DFT results

According to r²SCAN, a Ga atom (bonded to 4 O; 3.51 Å from the defect) at an O vacancy (charge 0; the missing O was bonded to 2 In and 1 Zn; nearest metals In at 1.8 Å, In at 1.9 Å, Zn at 2.0 Å, Ga at 3.0 Å and Zn at 3.4 Å) in InGaZnO4 quenched into the amorphous state at 3 K ps⁻¹ (remark: not checked against measurements; a learned potential made the glass; with the core hole its sign may differ) has an initial-state Ga 1s binding-energy shift (relative to its element's mean in the defect-free film) of 0.38 eV and an initial-state Ga 1s binding-energy shift (relative to the same atom without the defect) of 0.38 eV.